Task: estimate the ωB97X-D3(BJ) result for the gas-phase silylation MoH2Cp2 + SiH4 → MoH2(SiH3)Cp + CpH.
Answer: Δ‡S at 298 K and 1 bar (triplet path, vs. separated reactants) -111.4 J/(mol K) and vibrational zero-point energy of the triplet transition state relative to that of the isolated reactants -7.6 kJ mol⁻¹

Task: estimate the ωB97X-D3(BJ) result for the protonolysis reaction TaF5 + HN(CH3)2 → Ta(N(CH3)2)F4 + HF in the gas phase.
Answer: ΔS‡(298 K, 1 bar) relative to separated reactants on the singlet surface -148.6 J/(mol K) and ZPVE term in the enthalpy barrier for the singlet channel with respect to infinitely separated reactants -2.8 kJ mol⁻¹

Task: estimate the ωB97X-D3(BJ) result for the gas-phase reaction H2O + Si(OCH3)(OSiH3)3 → Si(OH)(OSiH3)3 + CH3OH (second reactant: a molecular model of a methoxy group; surface modeled: silica).
Answer: ΔS‡(298 K, 1 bar) relative to separated reactants on the singlet surface -185.6 J/(mol K) and ZPVE term in the enthalpy barrier for the singlet channel with respect to infinitely separated reactants 10.6 kJ mol⁻¹

Q: What does ωB97X-D3(BJ) give for the gas-phase reaction Hf(MeCp)2(CH3)2 + cyclo[OSiH2OSiH2OSiH2] → Hf(OSiH2OSiH2OSiH2CH3)(MeCp)2(CH3) (second reactant: a molecular model of a siloxane ring of three Si; surface modeled: silica)?
A: The ΔS‡(298 K, 1 bar) relative to separated reactants on the singlet surface is -227.8 J/(mol K) and the ZPVE term in the enthalpy barrier for the singlet channel with respect to infinitely separated reactants is 16.9 kJ mol⁻¹.

Task: estimate the ωB97X-D3(BJ) result for the gas-phase reaction Si(CH3)3(N(CH3)2) + Si(OH)2(OSiH3)2 → Si(CH3)3(OSi(OH)(OSiH3)2) + HN(CH3)2 (second reactant: a molecular model of a geminal silanol; surface modeled: silica).
Answer: ΔS‡(298 K, 1 bar) relative to separated reactants on the singlet surface -232.3 J/(mol K) and ZPVE term in the enthalpy barrier for the singlet channel with respect to infinitely separated reactants 15.4 kJ mol⁻¹

Q: What does ωB97X-D3(BJ) give for the gas-phase insertion NbH3Cp2 + SiH2 → NbH2(SiH3)Cp2?
A: The ΔS‡(298 K, 1 bar) relative to separated reactants on the singlet surface is -154.4 J/(mol K) and the ZPVE term in the enthalpy barrier for the singlet channel with respect to infinitely separated reactants is 12.9 kJ mol⁻¹.

Task: estimate the ωB97X-D3(BJ) result for the gas-phase reaction MoCl5 + Si(NH2)4 → Mo(NH2)Cl4 + SiCl(NH2)3 (second reactant: a molecular model of an amino group; surface modeled: silicon nitride).
Answer: molar activation entropy from infinitely separated reactants along the doublet reaction path at 1 bar and 298 K -196.5 J/(mol K) and ZPE contribution to ΔH‡ relative to the separated reactants on the doublet surface 7.7 kJ mol⁻¹

Q: What does ωB97X-D3(BJ) give for the vapor-phase conversion of MoO2Br2 and SiCl4 into MoO2BrCl and SiBrCl3 by exchange of ligands?
A: The ΔS‡(298 K, 1 bar) relative to separated reactants on the singlet surface is -174.3 J/(mol K) and the ZPVE term in the enthalpy barrier for the singlet channel with respect to infinitely separated reactants is 1.5 kJ mol⁻¹.

Q: What does ωB97X-D3(BJ) give for the gas-phase oxidative addition Rh(CH2CHCH2)(CO) + H2O → RhH(CH2CHCH2)(OH)(CO)?
A: The ΔS‡(298 K, 1 bar) relative to separated reactants on the singlet surface is -155.7 J/(mol K) and the ZPVE term in the enthalpy barrier for the singlet channel with respect to infinitely separated reactants is -0.9 kJ mol⁻¹.

Q: What does ωB97X-D3(BJ) give for the gas-phase ligand exchange InF3 + Si2H6 → InHF2 + SiH3SiH2F?
A: The ΔS‡(298 K, 1 bar) relative to separated reactants on the singlet surface is -147.5 J/(mol K) and the ZPVE term in the enthalpy barrier for the singlet channel with respect to infinitely separated reactants is 3.4 kJ mol⁻¹.

Task: estimate the ωB97X-D3(BJ) result for the gas-phase oxidative addition of N2H4 to PtCl2(CO) to form Pt(NH2)2Cl2(CO) (remark: spin-contaminated).
Answer: ΔS‡(298 K, 1 bar) relative to separated reactants on the singlet surface -176.9 J/(mol K) and ZPVE term in the enthalpy barrier for the singlet channel with respect to infinitely separated reactants -3.3 kJ mol⁻¹

Task: estimate the ωB97X-D3(BJ) result for VOCl3 + SiH4 → V(SiH3)(OH)Cl3 (addition, gas phase).
Answer: ΔS‡(298 K, 1 bar) relative to separated reactants on the singlet surface -146.9 J/(mol K) and ZPVE term in the enthalpy barrier for the singlet channel with respect to infinitely separated reactants 1.5 kJ mol⁻¹

Q: What does ωB97X-D3(BJ) give for the gas-phase abstraction Ru(CH2CHCHCH2)(PhEt) + Cl → Ru(cyclo[C(CHCH3)CHCHCHCHCH])(CH2CHCHCH2) + HCl (PhEt: ethylbenzene)?
A: The molar activation entropy from infinitely separated reactants along the doublet reaction path at 1 bar and 298 K is -118.9 J/(mol K) and the ZPE contribution to ΔH‡ relative to the separated reactants on the doublet surface is -16.2 kJ mol⁻¹.

Q: What does ωB97X-D3(BJ) give for the gas-phase protolysis SiH2I2 + N2H4 → SiH2INHNH2 + HI?
A: The ΔS‡(298 K, 1 bar) relative to separated reactants on the singlet surface is -163.8 J/(mol K) and the ZPVE term in the enthalpy barrier for the singlet channel with respect to infinitely separated reactants is -0.3 kJ mol⁻¹.

Task: estimate the ωB97X-D3(BJ) result for the gas-phase reaction MoCl5 + C6H5OH → Mo(OC6H5)Cl4 + HCl (second reactant: a molecular model of a phenolic hydroxyl; surface modeled: an oxidised carbon mask, or a resist).
Answer: molar activation entropy from infinitely separated reactants along the doublet reaction path at 1 bar and 298 K -185.3 J/(mol K) and ZPE contribution to ΔH‡ relative to the separated reactants on the doublet surface -11.2 kJ mol⁻¹

Q: What does ωB97X-D3(BJ) give for the SiCl3 + H2 abstraction channel of the gas-phase H + SiHCl3 reaction?
A: The molar activation entropy from infinitely separated reactants along the doublet reaction path at 1 bar and 298 K is -86.8 J/(mol K) and the ZPE contribution to ΔH‡ relative to the separated reactants on the doublet surface is -3.6 kJ mol⁻¹.